rhombohedral ordered Sr0.5Ca0.5S0.5Te0.5 (R3m, No. 160), -2% uniaxial deformation along [0001] / GGA-PBE / avg. transverse strain εT: 0.590 %
rhombohedral Re4As6S3 (R3m, No. 160), -2% uniaxial deformation along [11-20] / GGA-PBEsol / avg. transverse strain εT: 0.502 %
hexagonal InMg5 (P-62m, No. 189), -0.75% uniaxial deformation along [0001] / GGA-PBE / avg. transverse strain εT: 0.239 %
tetragonal ordered Si0.5Ge0.5O2 (I41md, No. 109), +2% uniaxial deformation along [001] / GGA-PBEsol / avg. transverse strain εT: -0.661 %
monoclinic TaLuO4 (P2/c, No. 13), +0.75% uniaxial deformation along [100] / GGA-PBE / avg. transverse strain εT: -0.365 %
NaLaTi2O6 (P4/mmm), -1.2% uniaxial strain along [010] / GGA-PBEsol / avg. transverse strain εT: 0.334 %
trigonal ordered In0.5Ga0.5N (P3m1, No. 156), -0.5% uniaxial deformation along [11-20] / GGA-PBEsol / avg. transverse strain εT: 0.136 %
trigonal Al2NP (P3m1, No. 156), +2.4% uniaxial deformation along [1-100] / GGA-PBE / avg. transverse strain εT: -0.552 %
trigonal Al2Nb3Ti3C4 (P3m1, No. 156), +1% uniaxial deformation along [11-20] / GGA-PBEsol / avg. transverse strain εT: -0.237 %
ScHf3Al12 (P4mm), -2% uniaxial strain along [001] / GGA-PBE / avg. transverse strain εT: 0.383 %
trigonal PtSn4Se10 (P-3m1, No. 164), +2% uniaxial deformation along [11-20] / r2SCAN+rVV10 / avg. transverse strain εT: -0.728 %
MgCdSn2O6 (R3), -1% uniaxial strain along [1-100] / GGA-PBEsol / avg. transverse strain εT: 0.341 %
tetragonal Ti2HfBa3O9 (P4mm, No. 99), -3% uniaxial deformation along [001] / GGA-PBE / avg. transverse strain εT: 0.769 %
Pb3SiGe4 (P3m1), +1.5% uniaxial strain along [1-100] / GGA-PBEsol / avg. transverse strain εT: -0.386 %
rhombohedral Zr4HfCN4 (R-3m, No. 166), +4.5% uniaxial deformation along [0001] / DFT-LDA / avg. transverse strain εT: -1.204 %
Al3As2Sb (P3m1), +0.75% uniaxial strain along [0001] / GGA-PBEsol / avg. transverse strain εT: -0.163 %
anti-NiAs-type NbN, +2% uniaxial deformation along [0001] / GGA-PBEsol / avg. transverse strain εT: -0.407 %
trigonal BiSbTe2 (P3m1, No. 156), +1.2% uniaxial deformation along [1-100] / PBE+D3(BJ) / avg. transverse strain εT: -0.386 %
rhombohedral LuLaCO (R3m, No. 160), -1.5% uniaxial deformation along [0001] / GGA-PBEsol / avg. transverse strain εT: 0.440 %
8H-ZnS, -0.75% uniaxial deformation along [0001] / GGA-PBE / avg. transverse strain εT: 0.177 %
tetragonal ordered Hf0.25Zr0.75O2 (I-42m, No. 121), -2% uniaxial deformation along [110] / GGA-PBEsol / avg. transverse strain εT: 0.707 %
tetragonal CrBaSb2 (I4/mmm, No. 139), +1.6% uniaxial deformation along [001] / GGA-PBEsol / avg. transverse strain εT: -0.490 %
Tl4V2O7 (P-3m1), +2% uniaxial strain along [1-100] / GGA-PBE / avg. transverse strain εT: -0.652 %
hexagonal La2O3 (P-3m1, No. 164), +1.5% uniaxial deformation along [1-100] / GGA-PBEsol / avg. transverse strain εT: -0.609 %